SevenNet-l3i5 (machine-learned potential) gives monoclinic Pt3CoZr4Si4 (Pm) a shear modulus (Hill average) of 60.84 GPa, a Young's modulus (Hill average) of 163.8 GPa, a Poisson's ratio (Hill average) of 0.346, a longitudinal speed of sound in a polycrystal of 5.199 km/s, a transverse speed of sound in a polycrystal of 2.521 km/s and an elastic Debye temperature of 333.3 K.

PBE gives a 2D sheet of ScSbSTe2 (remark: without LO-TO splitting) a highest zone-center phonon frequency of 270 cm⁻¹.

SevenNet-l3i5 (machine-learned potential) predicts that tetragonal Zr3SnPb2O9 (P4/mmm) has a formation energy of -2.34 eV per atom.

r²SCAN predicts that rhombohedral MnCdO2 (R-3m) (+2.4% biaxial strain in the (0001) plane, other dimensions held) has a largest spin moment on one atom of 4.529 μB.

RPBE gives hcp silver (P63/mmc) a density of states within about 0.2 eV of the Fermi level of 0.296 states/eV per atom and a mean Fermi velocity of 13.19 10⁵ m/s.

optB86b-vdW predicts that cubic InKCs2I6 (Fm-3m) has a calculated smallest direct gap of 1.258 eV.

revPBE predicts that rhombohedral CdPbSe2 (R-3m) has a hole mass (harmonic mean over directions) of 0.492 m_e, a shear modulus (Hill average) of 21.40 GPa, a Young's modulus (Hill average) of 55.98 GPa, an elastic constant C11 of 76.62 GPa and an elastic constant C12 of 35.90 GPa.

LDA predicts that orthorhombic WTiO5 (Pmc21) (remark: doubtful: it includes the strain energy of another functional's geometry) has a formation energy of -2.64 eV per atom.